Calculated properties

[B2GP-PLYP-D3(BJ)//ωB97X-D3(BJ)] electron-impact cracking of MoF5 gas to MoF4⁺ + F + 2e⁻ (remark: not checked against measurements): 0 K thermochemical threshold energy = 13.47 eV